Computed values

polar orthorhombic (Pca21) Hf0.5Zr0.5O2 with Mg on 3.12% of the cation sites and W on 3.12% of the cation sites, cell and ions relaxed to zero stress, single Hf15Zr15MgWO64 SQS cell, single-domain state, 1 along the long axis, 3 along P measured from the fluorite phase
functional: r2SCAN+rVV10
remark: not checked against measurements
d33 piezoelectric coefficient: -2.4 pm/V
d31 piezoelectric coefficient: -4.1 pm/V
d32 piezoelectric coefficient: -2.2 pm/V
d15 piezoelectric coefficient: -3.6 pm/V
d24 piezoelectric coefficient: 7.4 pm/V
effective piezoelectric coefficient d33,f of a clamped film along c: -4.22 pm/V

AlN (wurtzite), Ga content 16.7% and Y content 16.7% of cation sites, zero pressure, one Al32Ga8Y8N48 SQS, single-domain state
functional: LDA
remark: the same calculation in r2SCAN+rVV10 missed its lab check
d33 piezoelectric coefficient: 10.0 pm/V
d31 piezoelectric coefficient: -4.3 pm/V
d15 piezoelectric coefficient: -4.9 pm/V
effective piezoelectric coefficient d33,f of a clamped film along c: 6.40 pm/V

AlN (wurtzite), Be content 16.7% and Hf content 16.7% of cation sites, zero pressure, one Al32Be8Hf8N48 SQS, single-domain state
functional: r²SCAN
remark: the same calculation in r2SCAN+rVV10 missed its lab check
d33 piezoelectric coefficient: 13.9 pm/V
d31 piezoelectric coefficient: -5.0 pm/V
d15 piezoelectric coefficient: -0.8 pm/V
effective piezoelectric coefficient d33,f of a clamped film along c: 9.06 pm/V

polar orthorhombic (Pca21) HfO2 with La on 6.25% of the cation sites and Mo on 3.12% of the cation sites, stress-free, one quasi-random Hf29La2MoO64 cell, single domain, axis 1 the long one and 3 along the polarization as counted from fluorite
functional: r²SCAN
remark: not checked against measurements
d33 piezoelectric coefficient: -2.1 pm/V
d31 piezoelectric coefficient: -9.0 pm/V
d32 piezoelectric coefficient: -1.7 pm/V
d15 piezoelectric coefficient: -5.3 pm/V
d24 piezoelectric coefficient: 6.3 pm/V
effective piezoelectric coefficient d33,f of a clamped film along c: -4.62 pm/V

La–Ti co-doped polar o-phase ZrO2 (Pca2_1) with La on 6.25% and Ti on 3.12% of cation sites, compensated by vacancies on 1.56% of O sites, cell and ions relaxed to zero stress, single Zr29La2TiO63 SQS cell, single-domain state, 1 along the long axis, 3 along P measured from the fluorite phase
functional: r2SCAN+rVV10
remark: not checked against measurements
d33 piezoelectric coefficient: -3.2 pm/V
d31 piezoelectric coefficient: -3.7 pm/V
d32 piezoelectric coefficient: -3.6 pm/V
d15 piezoelectric coefficient: -4.6 pm/V
d24 piezoelectric coefficient: 8.9 pm/V
effective piezoelectric coefficient d33,f of a clamped film along c: -5.43 pm/V

GaN (wurtzite), Sr content 12.5% and Hf content 12.5% of cation sites, zero pressure, one Ga36Sr6Hf6N48 SQS, single-domain state
functional: PBEsol
remark: the same calculation in r2SCAN+rVV10 missed its lab check
d33 piezoelectric coefficient: 6.3 pm/V
d31 piezoelectric coefficient: -3.0 pm/V
d15 piezoelectric coefficient: -4.6 pm/V
effective piezoelectric coefficient d33,f of a clamped film along c: 3.87 pm/V

wurtzite GaN:O with 12.5% anion-site substitution and 4.17% of cation sites vacant for charge compensation, Ga46N42O6 periodic cell, no epitaxial constraint, relaxed lattice, free of domain walls
functional: r²SCAN
remark: the same calculation in r2SCAN+rVV10 missed its lab check
d33 piezoelectric coefficient: 2.8 pm/V
d31 piezoelectric coefficient: -1.5 pm/V
d15 piezoelectric coefficient: -3.3 pm/V
effective piezoelectric coefficient d33,f of a clamped film along c: 2.08 pm/V

Al0.75Sc0.25N (wurtzite), Zn content 2.08% and Zr content 2.08% of cation sites, zero pressure, one Al34Sc12ZrZnN48 SQS, single-domain state
functional: HSE06
remark: the same calculation in r2SCAN+rVV10 missed its lab check
d33 piezoelectric coefficient: 15.3 pm/V
d31 piezoelectric coefficient: -5.7 pm/V
d15 piezoelectric coefficient: -2.7 pm/V
effective piezoelectric coefficient d33,f of a clamped film along c: 9.23 pm/V

polar orthorhombic (Pca21) HfO2 with Al on 12.5% of the cation sites and compensating vacancies on 3.12% of the O sites, cell and ions relaxed to zero stress, single Hf28Al4O62 SQS cell, single-domain state, 1 along the long axis, 3 along P measured from the fluorite phase
functional: r²SCAN
remark: not checked against measurements; a more distorted form of the stress-free polar phase is lower; uncertain, as one strain is very soft
d33 piezoelectric coefficient: -6.8 pm/V
d31 piezoelectric coefficient: -9.7 pm/V
d32 piezoelectric coefficient: 1.3 pm/V
d15 piezoelectric coefficient: -1.6 pm/V
d24 piezoelectric coefficient: 3.1 pm/V

wurtzite AlN with Ca on 16.7% of the cation sites and Ta on 8.33% of the cation sites, stress-free, one quasi-random Al36Ca8Ta4N48 cell, single domain
functional: r2SCAN+rVV10
remark: this method missed its lab check
d33 piezoelectric coefficient: 10.3 pm/V
d31 piezoelectric coefficient: -4.1 pm/V
d15 piezoelectric coefficient: -4.8 pm/V
effective piezoelectric coefficient d33,f of a clamped film along c: 6.60 pm/V

polar orthorhombic (Pca21) Hf0.5Zr0.5O2 with Zn on 3.12% of the cation sites and compensating vacancies on 1.56% of the O sites, cell and ions relaxed to zero stress, single Zr16Hf15ZnO63 SQS cell, single-domain state, 1 along the long axis, 3 along P measured from the fluorite phase
functional: PBEsol
remark: not checked against measurements
d33 piezoelectric coefficient: -1.9 pm/V
d31 piezoelectric coefficient: -2.5 pm/V
d32 piezoelectric coefficient: -2.8 pm/V
d15 piezoelectric coefficient: -2.6 pm/V
d24 piezoelectric coefficient: 8.8 pm/V
effective piezoelectric coefficient d33,f of a clamped film along c: -3.55 pm/V

polar orthorhombic (Pca21) Hf0.5Zr0.5O2 with Mg on 3.12% of the cation sites and compensating vacancies on 1.56% of the O sites, cell and ions relaxed to zero stress, single Zr16Hf15MgO63 SQS cell, single-domain state, 1 along the long axis, 3 along P measured from the fluorite phase
functional: PBEsol
remark: not checked against measurements
d33 piezoelectric coefficient: -1.9 pm/V
d31 piezoelectric coefficient: -2.2 pm/V
d32 piezoelectric coefficient: -2.6 pm/V
d15 piezoelectric coefficient: -2.8 pm/V
d24 piezoelectric coefficient: 8.9 pm/V
effective piezoelectric coefficient d33,f of a clamped film along c: -3.40 pm/V

wurtzite-structure AlN with an overall cation-site Y fraction of 8.33% and the dopants filling adjacent cation layers along c in turn, Al44Y4N48 periodic cell, no epitaxial constraint, relaxed lattice, free of domain walls
functional: LDA
remark: the same calculation in r2SCAN+rVV10 missed its lab check
d33 piezoelectric coefficient: 7.7 pm/V
d31 piezoelectric coefficient: -3.2 pm/V
d15 piezoelectric coefficient: -4.7 pm/V
effective piezoelectric coefficient d33,f of a clamped film along c: 5.30 pm/V

polar orthorhombic (Pca21) Hf0.5Zr0.5O2 with Sm on 6.25% of the cation sites and compensating vacancies on 1.56% of the O sites, cell and ions relaxed to zero stress, single Hf15Zr15Sm2O63 SQS cell, single-domain state, 1 along the long axis, 3 along P measured from the fluorite phase
functional: r2SCAN+rVV10
remark: not checked against measurements
d33 piezoelectric coefficient: -2.8 pm/V
d31 piezoelectric coefficient: -1.9 pm/V
d32 piezoelectric coefficient: -2.9 pm/V
d15 piezoelectric coefficient: -2.7 pm/V
d24 piezoelectric coefficient: 7.5 pm/V
effective piezoelectric coefficient d33,f of a clamped film along c: -4.37 pm/V

Sc/F co-substituted polar orthorhombic HfO2, Sc at 6.25% of the cation sublattice and F at 3.12% of the anion sublattice, cell and ions relaxed to zero stress, single Hf30Sc2O62F2 SQS cell, single-domain state, 1 along the long axis, 3 along P measured from the fluorite phase
functional: PBEsol
remark: not checked against measurements
d33 piezoelectric coefficient: -1.8 pm/V
d31 piezoelectric coefficient: -2.7 pm/V
d32 piezoelectric coefficient: -1.9 pm/V
d15 piezoelectric coefficient: -2.8 pm/V
d24 piezoelectric coefficient: 6.9 pm/V
effective piezoelectric coefficient d33,f of a clamped film along c: -3.23 pm/V

polar orthorhombic (Pca21) ZrO2 with La on 12.5% of the cation sites, Ti on 6.25% of the cation sites and compensating vacancies on 3.12% of the O sites, stress-free, one quasi-random Zr26La4Ti2O62 cell, single domain, axis 1 the long one and 3 along the polarization as counted from fluorite
functional: r²SCAN
remark: not checked against measurements; the polar phase is strongly distorted; functionals disagree widely
d33 piezoelectric coefficient: 2.9 pm/V
effective piezoelectric coefficient d33,f of a clamped film along c: 2.12 pm/V

polar orthorhombic (Pca21) HfO2 with Fe on 6.25% of the cation sites and compensating vacancies on 1.56% of the O sites, cell and ions relaxed to zero stress, single Hf30Fe2O63 SQS cell, single-domain state, 1 along the long axis, 3 along P measured from the fluorite phase
functional: HSE06
remark: not checked against measurements
d33 piezoelectric coefficient: -2.1 pm/V
d31 piezoelectric coefficient: -6.4 pm/V
d32 piezoelectric coefficient: -1.7 pm/V
d15 piezoelectric coefficient: -5.2 pm/V
d24 piezoelectric coefficient: 5.6 pm/V
effective piezoelectric coefficient d33,f of a clamped film along c: -3.90 pm/V

wurtzite ZnO with Na on 25% of the cation sites and Ga on 25% of the cation sites, stress-free, one quasi-random Zn24Na12Ga12O48 cell, single domain
functional: HSE06
remark: the same calculation in r2SCAN+rVV10 missed its lab check
d33 piezoelectric coefficient: 12.9 pm/V
d31 piezoelectric coefficient: -5.7 pm/V
d15 piezoelectric coefficient: -8.1 pm/V
effective piezoelectric coefficient d33,f of a clamped film along c: 7.44 pm/V

GaN (wurtzite), Ca content 25% and Hf content 25% of cation sites, zero pressure, one Ga24Ca12Hf12N48 SQS, single-domain state
functional: r2SCAN+rVV10
remark: this method missed its lab check
d33 piezoelectric coefficient: 27.3 pm/V
d31 piezoelectric coefficient: -10.5 pm/V
d15 piezoelectric coefficient: -4.1 pm/V
effective piezoelectric coefficient d33,f of a clamped film along c: 12.56 pm/V

Al–Y co-doped polar o-phase Hf0.5Zr0.5O2 (Pca2_1) with Al on 3.12% and Y on 3.12% of cation sites, compensated by vacancies on 1.56% of O sites, cell and ions relaxed to zero stress, single Hf15Zr15AlYO63 SQS cell, single-domain state, 1 along the long axis, 3 along P measured from the fluorite phase
functional: HSE06
remark: not checked against measurements
d33 piezoelectric coefficient: -1.8 pm/V
d31 piezoelectric coefficient: -5.2 pm/V
d32 piezoelectric coefficient: -1.6 pm/V
d15 piezoelectric coefficient: -4.2 pm/V
d24 piezoelectric coefficient: 7.8 pm/V
effective piezoelectric coefficient d33,f of a clamped film along c: -3.49 pm/V

cation-deficient wurtzite ZnO with 6.25% of cation sites vacant to compensate Al on 12.5% of cation sites, zero pressure, one Zn39Al6O48 SQS, single-domain state
functional: r²SCAN
remark: the same calculation in r2SCAN+rVV10 missed its lab check
d33 piezoelectric coefficient: 12.7 pm/V
d31 piezoelectric coefficient: -6.1 pm/V
d15 piezoelectric coefficient: -11.7 pm/V
effective piezoelectric coefficient d33,f of a clamped film along c: 6.71 pm/V

wurtzite AlN with Ga on 8.33% of the cation sites and Gd on 8.33% of the cation sites, stress-free, one quasi-random Al40Ga4Gd4N48 cell, single domain
functional: HSE06
remark: the same calculation in r2SCAN+rVV10 missed its lab check
d33 piezoelectric coefficient: 6.3 pm/V
d31 piezoelectric coefficient: -2.6 pm/V
d15 piezoelectric coefficient: -3.7 pm/V
effective piezoelectric coefficient d33,f of a clamped film along c: 4.48 pm/V

hexagonal wurtzite GaN containing scandium on 50% of cation sites, arranged as whole columns along [0001], Ga24Sc24N48 periodic cell, no epitaxial constraint, relaxed lattice, free of domain walls
functional: r²SCAN
remark: the same calculation in r2SCAN+rVV10 missed its lab check
d33 piezoelectric coefficient: 24.4 pm/V
d31 piezoelectric coefficient: -8.9 pm/V
d15 piezoelectric coefficient: -2.4 pm/V
effective piezoelectric coefficient d33,f of a clamped film along c: 12.08 pm/V

wurtzite GaN with Sb on 8.33% of the cation sites, stress-free, one quasi-random Ga44Sb4N48 cell, single domain
functional: LDA
remark: the same calculation in r2SCAN+rVV10 missed its lab check
d33 piezoelectric coefficient: 0.4 pm/V
d31 piezoelectric coefficient: -0.1 pm/V
d15 piezoelectric coefficient: -3.4 pm/V
effective piezoelectric coefficient d33,f of a clamped film along c: 0.32 pm/V

cation-deficient wurtzite Al0.75Sc0.25N with 4.17% of cation sites vacant to compensate Hf on 12.5% of cation sites, zero pressure, one Al28Sc12Hf6N48 SQS, single-domain state
functional: r2SCAN+rVV10
remark: this method missed its lab check
d33 piezoelectric coefficient: 28.3 pm/V
d31 piezoelectric coefficient: -9.4 pm/V
d15 piezoelectric coefficient: -1.4 pm/V
effective piezoelectric coefficient d33,f of a clamped film along c: 15.98 pm/V

Al–Si co-doped polar o-phase Hf0.5Zr0.5O2 (Pca2_1) with Al on 12.5% and Si on 6.25% of cation sites, compensated by vacancies on 3.12% of O sites, cell and ions relaxed to zero stress, single Hf13Zr13Al4Si2O62 SQS cell, single-domain state, 1 along the long axis, 3 along P measured from the fluorite phase
functional: LDA
remark: not checked against measurements; uncertain, as one strain is very soft; functionals disagree widely
d33 piezoelectric coefficient: -1.7 pm/V

Hf0.5Zr0.5O2:Ti (Pca2₁, Ti on 3.12% of cation sites), cell and ions relaxed to zero stress, single Zr16Hf15TiO64 SQS cell, single-domain state, 1 along the long axis, 3 along P measured from the fluorite phase
functional: PBEsol
remark: not checked against measurements
d33 piezoelectric coefficient: -2.3 pm/V
d31 piezoelectric coefficient: -3.6 pm/V
d32 piezoelectric coefficient: -2.6 pm/V
d15 piezoelectric coefficient: -4.1 pm/V
d24 piezoelectric coefficient: 8.7 pm/V
effective piezoelectric coefficient d33,f of a clamped film along c: -4.20 pm/V

polar orthorhombic (Pca21) HfO2 with Gd on 6.25% of the cation sites and F on 3.12% of the anion sites, stress-free, one quasi-random Hf30Gd2O62F2 cell, single domain, axis 1 the long one and 3 along the polarization as counted from fluorite
functional: HSE06
remark: not checked against measurements
d33 piezoelectric coefficient: -1.6 pm/V
d31 piezoelectric coefficient: -4.2 pm/V
d32 piezoelectric coefficient: -1.3 pm/V
d15 piezoelectric coefficient: -3.7 pm/V
d24 piezoelectric coefficient: 6.0 pm/V
effective piezoelectric coefficient d33,f of a clamped film along c: -3.15 pm/V

polar orthorhombic (Pca21) ZrO2 with Y on 12.5% of the cation sites and compensating vacancies on 3.12% of the O sites, cell and ions relaxed to zero stress, single Zr28Y4O62 SQS cell, single-domain state, 1 along the long axis, 3 along P measured from the fluorite phase
functional: HSE06
remark: not checked against measurements; a more distorted form of the stress-free polar phase is lower
d33 piezoelectric coefficient: -0.8 pm/V
d31 piezoelectric coefficient: -0.9 pm/V
d32 piezoelectric coefficient: -2.4 pm/V
d15 piezoelectric coefficient: -0.7 pm/V
d24 piezoelectric coefficient: 9.4 pm/V
effective piezoelectric coefficient d33,f of a clamped film along c: -1.89 pm/V

AlN (wurtzite), Zn content 25% and Ti content 25% of cation sites, zero pressure, one Al24Zn12Ti12N48 SQS, single-domain state
functional: LDA
remark: the same calculation in r2SCAN+rVV10 missed its lab check
d33 piezoelectric coefficient: 11.9 pm/V
d31 piezoelectric coefficient: -4.7 pm/V
d15 piezoelectric coefficient: -3.0 pm/V
effective piezoelectric coefficient d33,f of a clamped film along c: 6.92 pm/V

polar orthorhombic (Pca21) HfO2 with Y on 12.5% of the cation sites, Ce on 6.25% of the cation sites and compensating vacancies on 3.12% of the O sites, stress-free, one quasi-random Hf26Y4Ce2O62 cell, single domain, axis 1 the long one and 3 along the polarization as counted from fluorite
functional: r²SCAN
remark: not checked against measurements; the polar phase is strongly distorted
d33 piezoelectric coefficient: -1.0 pm/V
d31 piezoelectric coefficient: 1.8 pm/V
d32 piezoelectric coefficient: -1.7 pm/V
d15 piezoelectric coefficient: 3.1 pm/V
d24 piezoelectric coefficient: 9.8 pm/V
effective piezoelectric coefficient d33,f of a clamped film along c: -1.11 pm/V

Mg-doped wurtzite ZnO with Mg on 4.17% of cation sites, zero pressure, one Zn46Mg2O48 SQS, single-domain state
functional: r2SCAN+rVV10
remark: this method missed its lab check
d33 piezoelectric coefficient: 12.8 pm/V
d31 piezoelectric coefficient: -6.3 pm/V
d15 piezoelectric coefficient: -14.1 pm/V
effective piezoelectric coefficient d33,f of a clamped film along c: 6.07 pm/V